Simulation summary

MgCu6Al6 [Immm] by DFT (r2SCAN) -> ρλ figure of merit along the worst transport axis 14.8 ×10⁻¹⁶ Ω m²